Task: estimate the DFT-PBE result for rhombohedral BiAlO₃ in #161 (remark: doubtful: it includes the strain energy of another functional's geometry).
Answer: E_f -2.0 eV per atom

Task: estimate the DFT-PBEsol result for Ru2NiCu in R3m.
Answer: E_f 0.2 eV per atom

Task: estimate the DFT-PBEsol result for HfSnSi2O8 in I-4m2.
Answer: E_f -2.7 eV per atom

Q: What does MS2 give for the potassium barium tantalum oxide KBa₂Ta₃O₉ in #164 (remark: doubtful: it includes the strain energy of another functional's geometry)?
A: The E_f is -3.0 eV per atom.

Q: What does DFT-r2SCAN give for ordered Sn₀.₅Ge₀.₅O in #8 (remark: doubtful: it includes the strain energy of another functional's geometry)?
A: The E_f is -1.2 eV per atom.

Task: estimate the DFT-r2SCAN result for Ag2CoBi in Fm-3m.
Answer: E_f 0.5 eV per atom

Task: estimate the DFT-PBE result for the titanium cobalt nickel germanide Ti₆Co₈Ni₈Ge₇ in #225.
Answer: E_f -0.4 eV per atom

Task: estimate the MACE-MPA-0 (machine-learned potential) result for Bi₄O₄SeTe in #12.
Answer: E_f -1.1 eV per atom

Q: What does DFT-r2SCAN give for the lanthanum cobalt hafnium oxide La₂CoHfO₆ in #225 (remark: not the ground state; doubtful: it includes the strain energy of another functional's geometry)?
A: The E_f is -3.1 eV per atom.

Q: What does DFT-PBEsol give for ordered Cd₀.₅Hg₀.₅Te in #160?
A: The E_f is -0.3 eV per atom.

Q: What does DFT (LDA) give for the lead mercury iodide Pb₂HgI₆ in #156 (remark: doubtful: it includes the strain energy of another functional's geometry)?
A: The E_f is -0.8 eV per atom.

Q: What does DFT-PBEsol give for the magnesium mercury sulfide Mg₅HgS₆ in #156?
A: The E_f is -1.2 eV per atom.